First-principles data

r2SCAN+rVV10 gives the reaction Si-N + HBr → Si-Br + H-N of one molecule with one Si-N bond in amorphous SiOCN with 11% H (modelled as Si40O40N18C10H14) (at one 1.75 Å bond picked for a low transition state and for a low product, with the attacked Si bonded to 2 O and 2 N, and the leaving N to 3 Si at angles of 125° and 126° to the bond, with the molecule beside it, before it reacts) (remark: the glass is a bond-switching model) a q_Bader(attacked Si) of 3.18 e, a QTAIM charge of the leaving N atom of -2.29 e, a Bader charge of the bromine from the molecule of -0.40 e and an AIM charge on the hydrogen atom being transferred of 0.31 e.